DFT results

Task: estimate the DD-PBE0 on r2SCAN geometries result for an Sn atom inserted into amorphous Al2O3 (charge state q = +1, electron chemical potential at midgap, average over the cells' most stable sites) (remark: not checked against measurements; a learned potential made the glass).
Answer: E_sol vs. isolated Sn atom -0.94 eV

Q: What does RPBE//rev-vdW-DF2 give for the reaction SiF2I* → SiFI* + F* on Si-terminated ZrSi2(021) (axes c < a < b) (remark: not checked against measurements)?
A: The reaction energy for separately adsorbed reactants and products is -0.17 eV.

Task: estimate the ωB97M-V/C-PCM//B3LYP-D4 result for the aqueous oxidation of the Si-Si bond of Si(SiH3)(SnH3)(OH)-SiH3 (a cluster model of SiGeSn) by peracetic acid (3 further explicit waters, etchant at 1 mol/L, multistep oxidation) (remark: this method missed its lab check).
Answer: ΔGRC relative to isolated reactants (T = 25 °C) 31.9 kJ/mol, free energy of TS1 with respect to the isolated reactants at 25 °C (Si–O formation with 2 H transfers) 76.1 kJ/mol, relative Gibbs energy of the intermediate adduct (25 °C, separated reactants taken as zero) 69.0 kJ/mol, G_rel of TS2 (Si–O formation, Si–Si and O–O scission, 2 × H transfer, 25 °C, zero at isolated reactants) 93.8 kJ/mol and free energy of the product complex with respect to the isolated reactants at 25 °C -500.6 kJ/mol

Q: What does HSE06 on r2SCAN geometries give for an O atom (bonded to 1 In and 2 Ga; 2.73 Å from the defect) at an O vacancy (charge +2; the missing O was bonded to 2 In and 1 Zn; nearest metals In at 2.2 Å, Zn at 2.5 Å, Ga at 2.9 Å, In at 3.4 Å and Zn at 3.5 Å) in amorphous InGaZnO4 (cooled at 3 K/ps) (remark: such values missed their lab check; a learned potential made the glass)?
A: The electric quadrupole coupling constant C_Q of the O-17 nucleus is 5.82 MHz.

Task: estimate the scalar-relativistic ωB97M-V result for an isolated neutral Sc–Y atom pair (energy: CM frame, scattering: classical, potential: repulsive part, state: lowest found) (remark: not checked against measurements).
Answer: momentum-transfer cross section at 100 eV 4.17 Å², momentum-transfer cross section at 300 eV 2.52 Å², momentum-transfer cross section at 1000 eV 1.29 Å² and momentum-transfer cross section at 3000 eV 0.625 Å²

Q: What does r2SCAN meta-GGA give for the polar Pca2₁ phase of Hf0.5Zr0.5O2 with 6.25 cat.% Y and compensating vacancies on 1.56% of O sites (in-plane cell vectors of the polar phase's (001) plane scaled by -2% biaxial strain, own orientation of lowest energy, one special quasi-random Hf15Zr15Y2O63 cell) (remark: not checked against measurements)?
A: The relative energy with respect to the ferroelectric Pca2_1 film is -23.4 meV per formula unit.

Task: estimate the detailed balance with unit sticking on rev-vdW-DF2 result for CH3NCNCH3(ads) on CoSi2(111) with Si termination (remark: this method missed its lab check on binding energies).
Answer: log10(k_des/s⁻¹) at 200 °C -6.4, log10(k_des/s⁻¹) at 300 °C -2.0 and log10(k_des/s⁻¹) at 400 °C 1.0

Q: What does B2GP-PLYP-D3(BJ)//ωB97X-D3(BJ) give for the gas-phase dissociative electron attachment e⁻ + Ru(O)H2 → RuH2⁻ + O (remark: not checked against measurements)?
A: The thermochemical threshold at 0 K is 4.33 eV.

Q: What does DD-PBE0 on HSE06 geometries give for a boron-on-silicon substitution complexed with a gallium-on-silicon substitution (B_Si–Ga_Si) in low quartz (SiO2) (charge -1, spin 1/2, about C1 symmetry, nucleus: B with 4 O at 1.43 to 1.53 Å, part of the defect, 1.53 Å from the atom with the most spin)?
A: The isotropic ¹¹B hyperfine coupling constant is -18.0 MHz, the A_dip(¹¹B) (A∥ = A_iso + 2A_dip) is 3.63 MHz, the boron-11 quadrupole coupling constant (QCC) is 1.10 MHz and the atomic spin population (Voronoi partitioning) is -0.014 electrons.

Q: What does r2SCAN-D4//ωB97X-D3(BJ) give for an intermediate species in the vapor-phase ligand exchange of AlCl3 with AlH3 producing AlHCl2 and AlH2Cl (singlet spin state, old bonds retained alongside the new) (remark: not checked against measurements)?
A: The ΔH_298 with respect to the isolated reactants is -142.8 kJ/mol.

Q: What does HSE06 on r2SCAN+rVV10 geometries give for the 180° domain wall on the (11-20) plane in wurtzite AgI (armchair-type inversion domain boundary (IDB)) (remark: not checked against measurements; small changes of the gap are unreliable)?
A: The computed energy gap (of a single domain, on the supercell's k-mesh) is 2.53 eV, the computed energy gap (with the walls, on the supercell's k-mesh) is 2.46 eV, the VBM shift relative to a single domain is -0.02 eV and the conduction band minimum relative to that of a single domain is -0.09 eV.

Q: What does CCSD(T) with measured sublimation enthalpies and rev-vdW-DF2's formation energy of the solid give for the reaction Nb(N(CH3)2)5(g) + 2 SiH3N(CH3)2(g) → NbSi2(s) + 7 CH3NCH2(g) + 13/2 H2(g)?
A: The heat of reaction at 298 K (ΔH) is 5.99 eV.

Task: estimate the HISS result for oxygen vacancy near the a-Al2O3/a-InGaZnO4 interface (at a depth of 3.9 Å in amorphous InGaZnO4 from interface 2, with 3 Ga and 1 Zn nearest neighbors, EF = E_VBM of a-InGaZnO4, relative to molecular O2) (remark: one site in one model; an unsure charge correction; not checked against measurements).
Answer: defect formation energy E_f for q = +1 1.27 eV

Q: What does HSE06 hybrid DFT give for C on B's site in BN in F-43m (charge 0, spin 1/2, about C3v symmetry, nucleus: N with 4 B at 1.55 to 1.56 Å, 3.75 Å from the atom with the most spin, mean of 3 alike) (remark: this charge is never the stable one)?
A: The a_iso(¹⁴N) is 5.42 MHz, the ¹⁴N anisotropic hyperfine constant b (A∥ = a + 2b) is 0.29 MHz, the ¹⁴N nuclear quadrupole coupling constant is 0.06 MHz, the atomic spin population (Voronoi partitioning) is 0.005 electrons, the spin-up minus spin-down s occupation in the atom's PAW sphere is 0.002 electrons and the site-projected net spin of p character (PAW sphere) is 0.003 electrons.

Q: What does DD-PBE0 on HSE06 geometries give for a carbon-on-silicon substitution (C_Si) in β-Si3N4 in P6_3/m (charge -3, spin 1/2, about C1 symmetry, nucleus: Si with 4 N at 1.73 to 1.77 Å, 3.03 Å from the atom with the most spin) (remark: this charge is never the stable one; the isotropic part lacks core polarization)?
A: The A_iso(²⁹Si) is -18.2 MHz and the A_dip(²⁹Si) (A∥ = A_iso + 2A_dip) is -2.63 MHz.

Q: What does HSE06 on r2SCAN geometries give for an O atom (neighbours Ga at 1.82 Å (which has 4 O), Ga at 1.84 Å (5 O), Ga at 1.90 Å (4 O); 2.58 Å from the defect) at interstitial H (charge -1; as H on metal; nearest metals Ga at 1.6 Å, Ga at 2.5 Å, Ga at 2.8 Å, Ga at 3.0 Å and Ga at 3.3 Å) in amorphous Ga-Zn oxide (Ga:Zn = 5:1) (remark: such values missed their lab check; a learned potential made the glass; usually not the lowest form at this charge)?
A: The electric quadrupole coupling constant C_Q of the O-17 nucleus is 5.73 MHz and the quadrupolar asymmetry parameter ηQ is 0.34.

Task: estimate the PBEsol at r2SCAN's lattice result for a beryllium-on-silicon substitution complexed with the hydrogen interstitial (Be_Si–H_i) in 4H-SiC (4H polytype, charge -1, nearly C3v symmetry).
Answer: hydrogen–carbon bond distance in the defect center 1.099 Å and beryllium–hydrogen bond distance in the defect center 1.565 Å

Q: What does rev-vdW-DF2 give for solid Zn(C8H16NS2)2 (C8H16NS2 has SMILES CCCN(C(=S)[S-])C(C)CC) (type: molecular crystal, space group: P21/c, Z (primitive): 4, model: ordered (actual crystal disordered)) (remark: this method missed its lab check on differences between like compounds; probably too high, as the crystal has no thermal expansion or disorder)?
A: The entropy of sublimation at 298 K and 1 bar is 299 J/(mol K).

Q: What does HSE06 ΔSCF on r2SCAN geometries give for an O atom (neighbours Ga at 1.85 Å (which has 4 O), Ga at 1.88 Å (3 O), Zn at 2.01 Å (5 O); 2.78 Å from the defect) at an O vacancy (charge 0; the missing O was bonded to 1 In, 1 Ga and 1 Zn; nearest metals Ga at 1.4 Å, In at 1.8 Å, Zn at 2.5 Å, In at 3.5 Å and In at 3.5 Å) in amorphous In-Ga-Zn oxide (In:Ga:Zn = 1:1:4) (remark: not checked against measurements; a learned potential made the glass)?
A: The ΔEB(O 1s) with respect to the pristine-film O average is -0.28 eV.

Q: What does HISS give for an O vacancy near the interface of Hf0.5Zr0.5O2/SiO2 on the (001) surface of Si (0.1 Å into the amorphous Hf0.5Zr0.5O2 from interface 3, the second interface of SiO2 with Hf0.5Zr0.5O2, at a site bonded to 1 Si + 1 Zr) (remark: one site in one model; a metastable level in HSE06; a lower structure may be missing; the same calculation in HSE06 missed its lab check)?
A: The thermodynamic transition level ε(+2/+1) relative to the Si valence band maximum is 0.74 eV.

Task: estimate the LAK with a full core hole on r2SCAN geometries result for an O atom (of a hydroxyl; neighbours In at 2.18 Å (which has 6 O), Zn at 2.20 Å (6 O), In at 2.25 Å (6 O); H at 0.978 Å; 0.98 Å from the defect) at interstitial H (charge +1; as a hydroxyl; nearest metals In at 2.6 Å, Zn at 2.6 Å, In at 2.6 Å, In at 2.6 Å and In at 2.7 Å) in amorphous mixed oxide of indium, gallium and zinc in the atomic proportions 5:1:3 (broadening of 1 eV, energy axis shifted so the ZnO peak matches experiment) (remark: not checked against measurements; a learned potential made the glass).
Answer: cross section at the 1st of 2 maxima in the O K-edge NEXAFS spectrum 1.34 Mb and O K-edge XAS peak cross-section (peak 2 of 2) 0.79 Mb

Task: estimate the r2SCAN meta-GGA result for Si substituting for Cu at the coincidence interface of Al-terminated θ-CuAl2(001) with TiN(001) (solute on an Cu site 2.2 Å from the interface, one per 0.72 nm², 1:4 cell match, 0° rotation, TiN strain 0.3% and 0.3%) (remark: not checked against measurements; an idealized interface, with no sites tried inside the TiN).
Answer: E_seg relative to a substitutional site in bulk CuAl2 (negative if bound) 0.40 eV

Q: What does DFT-LDA give for tetragonal Hf0.5Zr0.5O2 (P42/nmc) whose cation sites are 6.25% Y and 3.12% Ge and whose O sites are 1.56% vacant for charge compensation (cell and ions relaxed to zero stress, single Zr15Hf14Y2GeO63 SQS cell) (remark: the same calculation in r2SCAN+rVV10 missed its lab check)?
A: The energy above the polar orthorhombic phase (Pca2_1) is -22.8 meV per formula unit.

Task: estimate the LAK on r2SCAN geometries result for an O atom (bonded to 2 In, 1 Ga and 1 Zn; to 1 In, 1 Ga and 1 Zn without the defect; 3.25 Å from the defect) at interstitial H (charge +1; as a hydroxyl; nearest metals Ga at 2.3 Å, Ga at 2.3 Å, Zn at 2.7 Å, In at 2.8 Å and Zn at 3.0 Å) in amorphous mixed oxide of indium, gallium and zinc in the atomic proportions 2:1:2 (remark: such values missed their lab check; a learned potential made the glass).
Answer: electric quadrupole coupling constant C_Q of the O-17 nucleus 2.65 MHz

Q: What does r2SCAN+rVV10 give for initially clean Ge(100)-p(2×2) with buckled dimers after adsorption of 9.4 N atoms per nm² (1.28 nm² supercell) (remark: a rebuilt layer, which a real surface needn't reach; from a provisional projection)?
A: The initial mean ICOHP of intact Ge–Ge backbonds, surface Ge later bonded to 3 added N is -4.73 eV and the ⟨ICOHP⟩ of intact Ge–Ge backbonds, after modification, surface Ge with 3 added N is -5.18 eV.

Task: estimate the PBEsol on HSE06 geometries result for a Si dangling bond (backed by two Si and one O) (charge +1; 1.0 Å into the Si from the Si/SiO2 interface at the channel's upper face; nearest its centre are Si at 0.0 Å, O at 1.6 Å and Si at 2.3 Å) in a stack of HfO2/SiO2 on Si(001) (model 2) (remark: atoms' shifts narrowly missed their lab check; one small model of the interface).
Answer: initial-state Si 2p binding energy shift due to the defect, for a single atom 0.0 Å from the defect centre 1.34 eV, initial-state O 1s binding energy shift due to the defect, for a single atom 1.6 Å from the defect centre 0.94 eV, initial-state contribution to the defect-induced Si 2p binding-energy shift ΔEB, averaged over 2 atoms at a distance of 2.3 Å from the defect center 0.66 eV, initial-state Si 2p binding energy shift due to the defect, for a single atom 3.1 Å from the defect centre 0.45 eV, initial-state contribution to the defect-induced Si 2p binding-energy shift ΔEB, averaged over 2 atoms at a distance of 3.3 Å from the defect center 0.46 eV and initial-state contribution to the defect-induced Si 2p binding-energy shift ΔEB, averaged over 3 atoms at a distance of 3.8 Å from the defect center 0.31 eV

Task: estimate the r2SCAN-D4//ωB97X-D3(BJ) result for the gas-phase dissociative ionization e⁻ + HNsBu2 → CH3CH2CH(CH3)NH⁺ (rearranged) + CH3CHCH2CH3 + 2 e⁻ (parent molecule: di-sec-butylamine).
Answer: thermochemical threshold at 0 K 7.81 eV

Task: estimate the r2SCAN+rVV10 result for HCl adsorbed on CH3-terminated Si(111), with one CH3 on each top Si atom (adsorbed without dissociation, 0.87/nm²).
Answer: shortest adsorbate-surface H(ads)···C(surf) contact (non-bonded) 2.43 Å and maximum change in Cl–H bond length upon adsorption 0.007 Å

Task: estimate the B2GP-PLYP-D3(BJ)//ωB97X-D3(BJ) result for the gas-phase dissociative ionization e⁻ + MoO(NMe2)2 → MoO(NMe2) + NMe2⁺ + 2 e⁻ (remark: not checked against measurements; a ground state's spin is unsure; the ion is taken intact, though it has a lower isomer).
Answer: thermochemical threshold at 0 K 12.31 eV

Q: What does HSE06 hybrid DFT give for a lithium-on-aluminum substitution (Li_Al) in sapphire (Al2O3) (charge-state-specific ground-state geometry) (remark: the supercell may bias an open shell's anisotropy; not checked against measurements)?
A: The hydrostatic strain-induced shift in formation energy for charge state q = -1 at ΔV/V = -1.5%, with EF at the valence band maximum is 93 meV, the hydrostatic strain-induced shift in formation energy for charge state q = -1 at ΔV/V = +1.5%, with EF at the valence band maximum is -102 meV, the formation enthalpy change of the defect in charge state -1 with -2% equibiaxial strain in the (001) plane, Fermi energy at the valence-band edge is 108 meV, the formation enthalpy change of the defect in charge state -1 with +2% equibiaxial strain in the (001) plane, Fermi energy at the valence-band edge is -411 meV, the E_form(ε = -1%) − E_form(ε = 0), uniaxial σ ∥ [100], q = -1, EF = EV, lowest-energy orientation is 18 meV and the E_form(ε = +1%) − E_form(ε = 0), uniaxial σ ∥ [100], q = -1, EF = EV, lowest-energy orientation is -72 meV.

Task: estimate the B3LYP-D4/C-PCM result for the third transition state in the aqueous cleavage of the Si-O bond of Si(OH)3-OH by water (helped by H3PO4) (3 further explicit waters, etchant at 1 mol/L, associative path; at this point: Si-O breaks).
Answer: Si-O bond distance (bond to the leaving group) 2.201 Å and magnitude of the imaginary vibrational frequency 128 1/cm

Task: estimate the rev-vdW-DF2 result for the sublimation 1/2 Zr2(acac)2(OiPr)6(s) → ZrC14H28O5(g) (molecular solid, P-1, 1 f.u. per primitive cell) (remark: this method missed its lab check on differences between like compounds; probably too high, as the crystal has no thermal expansion or disorder; the volume may be wrong, to judge by measurements).
Answer: entropy of sublimation at 298 K and 1 bar 307 J/(mol K)